Simulation summary

Hf3Ti2In (space group Cmmm) was studied in DFT-PBEsol, where its min. optical phonon freq. at Γ (imag. as negative) equals 97.26 cm⁻¹. orthorhombic SrSbO2Cl (space group #63) was studied in DFT-PBEsol, where its min. optical phonon freq. at Γ (imag. as negative) equals 103.7 cm⁻¹, its average ε∞ equals 4.237 and its directionally averaged long-wavelength refractive index equals 2.058. Within DFT-PBEsol, monoclinic Al5Co2Rh2Ru (space group #8) is found to have a min. optical phonon freq. at Γ (imag. as negative) of 163.5 cm⁻¹. ZrSn2PtSe8 (space group C2) was studied in rVV10, where its min. optical phonon freq. at Γ (imag. as negative) equals -63.90 cm⁻¹.